Calculations on NaEuAu2 (Amm2) with DFT (r2SCAN) yield a heat of formation of -0.61 eV per atom. With DFT (r2SCAN), we obtain for ZnLa2O4 (#64) a heat of formation of -3.04 eV per atom. Calculations on iron tetrafluoride (#2) with DFT (PBE) yield a heat of formation of -1.91 eV per atom. Calculations on SnZrN2 (#160) with DFT (r2SCAN) yield a heat of formation of -0.76 eV per atom. With r2SCAN+rVV10, we obtain for cubic Li3Bi (Fm-3m) a heat of formation of -0.62 eV per atom. Measurements on it find a formation enthalpy of -232.3 kJ/mol, or -0.6019 eV/atom. Calculations on PdMnCs2Cl6 (#139) with r2SCAN+U+rVV10 yield a heat of formation of -1.63 eV per atom. Calculations on Eu3B2O6 (#12) with DFT (r2SCAN) yield a heat of formation of -2.99 eV per atom. Calculations on AlCu3Li2O6 (#12) with DFT (r2SCAN) yield a heat of formation of -1.60 eV per atom. With DFT (PBE), we obtain for AgPb2SbTe4 (Cmmm) a heat of formation of -0.20 eV per atom. With vdW-DF3-opt2, we obtain for P2Se2S (Cm) a heat of formation of -0.03 eV per atom. Calculations on Hf6Sc2Lu (#12) with DFT (r2SCAN) yield a heat of formation of 0.03 eV per atom. With r2SCAN0, we obtain for cesium hexafluorohafnate (#164) a heat of formation of -3.80 eV per atom.